Formula & Space group & Method & Computed smallest direct gap [eV] \\
\hline
lutetium orthoniobate & P4/nbm, #125 & DD-RSH-CAM & 6.400 \\